When Cu as a dilute alloying solute in MAX-phase Cr₂AlC is calculated with r²SCAN (remark: it replaces Al), the enthalpy of solution at saturation is 0.63 eV and the relaxation volume ΔV_rel is -0.9 Å³ per solute atom.
When Al as a dilute alloying solute in trigonal V₆C₅ is calculated with r²SCAN (remark: it replaces V), the enthalpy of solution at saturation is 1.12 eV and the relaxation volume ΔV_rel is 0.7 Å³ per solute atom.
We ran r²SCAN on V as a dilute alloying solute in Ga4 Mn1 (Im3̄m) (remark: it replaces Mn) and found that its enthalpy of solution at saturation is 0.12 eV and its relaxation volume ΔV_rel is 5.5 Å³ per solute atom.
We ran r²SCAN on S as a dilute alloying solute in Mg1 P1 Pd5 (P4/mmm) (remark: it replaces P) and found that its enthalpy of solution at saturation is 0.20 eV and its relaxation volume ΔV_rel is 1.0 Å³ per solute atom.
When As as a dilute alloying solute in CsCl-type RuSi is calculated with r²SCAN (remark: it replaces Si), the enthalpy of solution at saturation is 1.19 eV and the relaxation volume ΔV_rel is 4.2 Å³ per solute atom.
We ran r2SCAN+rVV10 on Pt as a dilute alloying solute in In3 Te4 (R3̄m) (remark: it replaces In) and found that its enthalpy of solution at saturation is 0.62 eV and its relaxation volume ΔV_rel is -2.3 Å³ per solute atom.
When dilute O at the C position in rock-salt ZrC is calculated with r²SCAN, the enthalpy of solution at saturation is -0.25 eV and the relaxation volume ΔV_rel is -1.5 Å³ per solute atom.
When a dilute S solute in HfMn6Ge6 (P6/mmm) is calculated with r²SCAN (remark: it replaces Ge), the enthalpy of solution at saturation is 1.92 eV and the relaxation volume ΔV_rel is 3.3 Å³ per solute atom.
We ran r²SCAN on Mn as a dilute alloying solute in Pd1 Yb3 (Pnma) (remark: it replaces Pd) and found that its enthalpy of solution at saturation is 0.43 eV, its relaxation volume ΔV_rel is 4.9 Å³ per solute atom and its μ_solute is 3.9 μ_B.
When dilute B at the Si position in Au1 Si1 Th1 (P6̄m2) is calculated with r²SCAN, the enthalpy of solution at saturation is 1.28 eV and the relaxation volume ΔV_rel is -7.9 Å³ per solute atom.
We ran r²SCAN on Pd as a dilute alloying solute in D03 TaW₃ (remark: it replaces W) and found that its enthalpy of solution at saturation is 1.57 eV and its relaxation volume ΔV_rel is -0.1 Å³ per solute atom.
We ran r²SCAN on Si as a dilute alloying solute in Co1 Ru1 (Pmma) (remark: it replaces Co) and found that its enthalpy of solution at saturation is 0.14 eV and its relaxation volume ΔV_rel is 1.4 Å³ per solute atom.